DFT results

Within PBEsol, Pb3MnBi2O9 [P-3m1] is found to have a formation energy of -1.11 eV/atom.
Hg5Se4Te [P3m1] was studied in SevenNet-l3i5 (machine-learned potential), where its formation energy equals -0.19 eV/atom.
PbHfO3 [Ima2] (+3% shear, axes [001] and [010]) was studied in r2SCAN, where its hole mass (harmonic mean over directions) equals 1.336 m_e, its energy relative to the unstrained cell equals 1.960 meV/atom and its shear stress equals 1.387 GPa.
Within M05-2X, InSbSSe2 [P3m1] is found to have an onset of strong absorption (10 per μm) of 3.639 eV, a reflectance at 589 nm of 27.21 %, a refractive index at 589 nm of 3.181, an extinction coefficient at 589 nm of 0.000, a refractive index at 193 nm of 2.283 and an extinction coefficient at 193 nm of 3.438.
Cr2S3 [R-3c] was studied in v2-sregTM, where its net magnetic moment equals 0.00 μB/atom.
Pt4ZnO8 [R-3m] was studied in r2SCAN, where its density of states within about 0.4 eV of the Fermi level equals 0.452 states/eV per atom.
Ni2FeCo [I-4m2] was studied in HSE06, where its density of states within about 0.2 eV of the Fermi level equals 0.313 states/eV per atom, its spin polarisation near the Fermi level equals -35.30 % and its largest spin moment on one atom equals 3.288 μB.
NiIr2Se4 [C2/m] (uniaxially strained by -0.8% along [001]) was studied in HSE06, where its computed band gap equals 0.00 eV.
Within PET-OMat-S+D3(BJ) (machine-learned potential), KNaBeGeCl6 [R3] (-2% biaxial strain parallel to (0001)) is found to have an energy relative to the unstrained cell of 1.446 meV/atom and a mean in-plane stress, positive in tension of -0.436 GPa.
HfTi2S6 [C2/m] was studied in GLLB-SC (remark: doubtful), where its mean electron effective mass equals 0.74 m_e.
Within optPBE-vdW, Co6GaAl5 [Cmmm] (+1% biaxial strain in the (001) plane) is found to have a density of states within about 0.4 eV of the Fermi level of 0.526 states/eV per atom.
Within HISS+SOC, Ga2PSb [P3m1] (P3m1 order with 38% unlike pairs) (remark: doubtful: it includes the strain energy of another functional's geometry) is found to have an energy relative to the P3m1 order with 25% unlike pairs of 2.045 meV/atom.
L10 MnNi [P4/mmm] was studied in AM05, where its net magnetic moment equals 0.00 μB/atom.
Ti2CoAl4 [Cm] was studied in PBEsol, where its density of states within about 0.2 eV of the Fermi level equals 0.718 states/eV per atom.
CsRbLa2O4 [P-6m2] (uniaxially strained by -2% along [1-100]) was studied in HSE06, where its lattice constant a equals 3.691 Å, its lattice constant c equals 13.50 Å, its density equals 5.760 g/cm³, its mean distance to the nearest neighbour equals 2.585 Å, its shortest distance from O to its first shell of neighbours equals 2.434 Å and its longest distance from O to its first shell of neighbours equals 2.465 Å.
GeC [R-3m] was studied in GFN1-xTB (tight binding), where its volume equals 12.9 Å³/atom.